Cu2MgSnTe4 (I-4), (110) surface, ending in half a plane of Te over Te and CuSn, from the bulk band edges by r²SCAN+rVV10 => EA 4.82 eV
La3RhO6 (R-3), (10-11) surface, ending in half a plane of Rh over 2 O, from the bulk band edges by r²SCAN => EA 2.77 eV
Cs2In2O16Te6 (P-1), (11-1) slab, terminated by O over O (out of CsO2), CsO (out of CsO2) and Te, from the bulk band edges by r²SCAN => EA 2.58 eV
In2Se4Te (I4/m), (101) slab, terminated by Se over In, from the bulk band edges by r²SCAN+rVV10 => EA 4.30 eV